With DFT-r2SCAN, we obtain for Sn₄Mn₆ZrGe₂ (space group P6/mmm, no. 191) a formation energy of -0.20 eV per atom.